Simulation summary

According to r2SCAN meta-GGA, W2B (tungsten hemiboride) in I4/mcm, no. 140 (-1.5% equibiaxial strain in (110)) has a density of states within about 0.2 eV of the Fermi level of 0.526 states/eV per atom, an energy relative to the unstrained cell of 11.31 meV/atom and a mean in-plane stress, positive in tension of -10.37 GPa.